Computed values

In<sub>6</sub>PAs<sub>4</sub>Sb [P3m1] by DFT-PBEsol -> volume per atom 28.7 Å3/atom